We ran DFT-LDA on GaAl$_{2}$BP$_{4}$ (Pmm2) and found that its ΔE$_{f}$ is -0.37 eV atom⁻¹.

When MgCuO2 (Cm, No. 8) is calculated with vdW-DF-cx, the electronic density of states near the Fermi level (within about 0.2 eV) is 0.730 states/eV per atom, the spin polarization near E$_{F}$ is -65.24 % and the maximum site-projected spin moment is 0.573 Bohr magnetons.

When CaMn$_{2}$SbBi (P3m1) is calculated with optB88-vdW, the maximum site-projected spin moment is 3.501 Bohr magnetons.

When MgS (magnesium sulfide) (P6$_{3}$mc) (-1.5% biaxial strain in the (0001) plane) is calculated with GGA-PBEsol, the strain energy is 3.230 meV atom⁻¹ and the average of the two in-plane principal stresses (tension taken as positive) is -1.542 GPa.